First-principles data

Crystal & Symmetry & Method & Atomic volume [Å³ per atom] \\
\hline
InAlTe2 & C2/c & r2SCAN+rVV10 & 33 \\